DFT results

[ωB97X-D3(BJ)] gas-phase oxidative addition TaHCp2 + H2 → TaH3Cp2: Ta partial charge in the first reactant (Hirshfeld scheme) = 0.24 e, reacting H–H bond distance in reactant 2 = 0.76 Å, order of the reacting hydrogen-hydrogen bond in the second reactant from Mayer analysis = 1.00
[ωB97X-D3(BJ)] gas-phase addition Ta((CH3)3CN)(N(CH3)2)3 + BH3 → TaH(BH2NC(CH3)3)(N(CH3)2)3: Ta partial charge in the first reactant (Hirshfeld scheme) = 0.67 e, B–H interatomic distance for the bond undergoing reaction in the second reactant = 1.20 Å, Mayer bond order of the second reactant's reacting boron–hydrogen bond = 0.98, boron partial charge in reactant 2 (Hirshfeld scheme) = 0.18 e